First-principles data

compound; case; method; remark; result
adsorbed CH3C(CH)C(CH3)CHO on Ru(10-15); -; rev-vdW-DF2; -; "net Bader charge on the adsorbate -0.91 e; work function change on adsorption (one adsorbate per 1.35 nm²) -0.44 eV; highest harmonic wavenumber of the adsorbate 3014 cm-1"
Cp adsorbed on Ni-terminated δ-Ni2Si(100) (axes b < a < c); -; rev-vdW-DF2; -; "net Bader charge on the adsorbate -0.31 e; work function change on adsorption (one adsorbate per 1.05 nm²) -0.66 eV; highest harmonic wavenumber of the adsorbate 3108 cm-1"
adsorbed CH3NC(CH3)N on Cu(111); -; rev-vdW-DF2; -; "net Bader charge on the adsorbate -0.82 e; work function change on adsorption (one adsorbate per 0.9 nm²) -0.96 eV; highest harmonic wavenumber of the adsorbate 3061 cm-1"
RhCl(PF3) adsorbed on Rh(111) precovered with 4.0 I per nm²; 1.01 nm² cell; rev-vdW-DF2; -; "net Bader charge on the adsorbate -0.40 e; work function change on adsorption 0.65 eV; highest harmonic wavenumber of the adsorbate 799 cm-1"
Si(nPr)(OMe)3 adsorbed on Mo(110), with half a layer of O in threefold hollows (2×1); coverage 0.55 per nm², intact; r2SCAN+rVV10; -; "net Bader charge on the adsorbate 0.07 e; work function change on adsorption -0.95 eV"
Al(CH3)Cp adsorbed on Al-terminated γ-TiAl(110); -; rev-vdW-DF2; -; "net Bader charge on the adsorbate -0.62 e; work function change on adsorption (one adsorbate per 1.37 nm²) -0.38 eV; highest harmonic wavenumber of the adsorbate 3138 cm-1"
cyclo[CCCHCHCHCH] adsorbed on Mo/N-terminated β-Mo2N(001); -; rev-vdW-DF2; -; "net Bader charge on the adsorbate -1.07 e; work function change on adsorption (one adsorbate per 1.08 nm²) -0.01 eV; highest harmonic wavenumber of the adsorbate 3084 cm-1"
atomic H adsorbed on AlN(10-10), with one NH2 on each top Al and one H on each top N; surface coverage 1.08 /nm²; r2SCAN+rVV10; a self-trapped state could be lower; "net Bader charge on the adsorbate 0.26 e; vacuum level shift on adsorption 0.97 eV; magnitude of the adsorbate's Hirshfeld spin moment 0.10 μB"